Calculated properties

A Ga atom (bonded to 4 O; 3.30 Å from the defect) at an O vacancy (charge 0; the missing O was bonded to 1 In and 2 Ga; nearest metals Ga at 1.6 Å, Ga at 2.1 Å, In at 2.2 Å, Ga at 3.0 Å and Ga at 3.3 Å) in amorphous In-Ga oxide (In:Ga = 1:5) was studied in LAK on r2SCAN geometries (remark: such values missed their lab check; a learned potential made the glass), where its ⁷¹Ga quadrupolar coupling constant C_Q equals 17.2 MHz.

Within LAK on r2SCAN geometries, a Ga atom (bonded to 5 O; 2.72 Å from the defect) at interstitial H (charge -1; as a hydroxyl; nearest metals Ga at 2.5 Å, Ga at 2.5 Å, Ga at 2.7 Å, Ga at 2.9 Å and Zn at 2.9 Å) in amorphous In-Ga-Zn-O (In:Ga:Zn = 1:4:1) (remark: such values missed their lab check; a learned potential made the glass; metals trap two of the electrons, and in HSE06 such forms are almost never as stable as charge +1; includes a lasting rearrangement of the glass) is found to have a ⁷¹Ga quadrupolar coupling constant C_Q of -13.8 MHz.

Within LAK on r2SCAN geometries, a Ga atom (bonded to 6 O at 1.94 to 2.08 Å) in amorphous In-Ga oxide (In:Ga = 1:2) (defect-free, quenched sample 3) (remark: such values missed their lab check; a learned potential made the glass) is found to have a ⁷¹Ga quadrupolar coupling constant C_Q of 8.7 MHz.

A Ga atom (bonded to 4 O at 1.84 to 1.87 Å) (the higher in coupling of 2 such) in amorphous Ga$_{2}$O$_{3}$ (defect-free, quenched sample 5) was studied in r2SCAN with semicore states (remark: such values missed their lab check; a learned potential made the glass), where its ⁷¹Ga quadrupolar coupling constant C_Q equals 16.6 MHz.

Within LAK on r2SCAN geometries, a Ga atom (bonded to 4 O; to 5 O without the defect; 2.85 Å from the defect) at an O vacancy holding one H (charge -1; as H on metal; the missing O was bonded to 3 Ga; nearest metals Ga at 1.2 Å, Ga at 1.8 Å, Ga at 2.8 Å, Ga at 2.9 Å and Zn at 3.5 Å) in amorphous gallium-zinc oxide (2:1 Ga:Zn) (remark: such values missed their lab check; a learned potential made the glass; metals trap two of the electrons) is found to have a ⁷¹Ga quadrupolar coupling constant C_Q of 18.6 MHz.

A Ga atom (bonded to 4 O; 3.11 Å from the defect) at interstitial H (charge -1; as a hydroxyl; nearest metals Ga at 2.3 Å, Ga at 2.4 Å, Ga at 2.4 Å, Zn at 2.7 Å and Ga at 3.1 Å) in amorphous gallium-zinc oxide (5:1 Ga:Zn) was studied in r2SCAN (remark: such values missed their lab check; a learned potential made the glass; metals trap two of the electrons; includes a lasting rearrangement of the glass), where its ⁷¹Ga quadrupolar coupling constant C_Q equals -25.1 MHz and its electric field gradient asymmetry parameter equals 0.39.

A Ga atom (bonded to 4 O; 2.52 Å from the defect) at an O vacancy (charge +2; the missing O was bonded to 3 Ga; nearest metals Ga at 1.8 Å, Ga at 2.2 Å, Ga at 2.5 Å, Zn at 2.9 Å and Zn at 3.8 Å) in amorphous gallium-zinc oxide (1:1 Ga:Zn) was studied in HSE06 on r2SCAN geometries (remark: such values missed their lab check; a learned potential made the glass; includes a lasting rearrangement of the glass; the sign means little, as η is near 1), where its ⁷¹Ga quadrupolar coupling constant C_Q equals 32.5 MHz.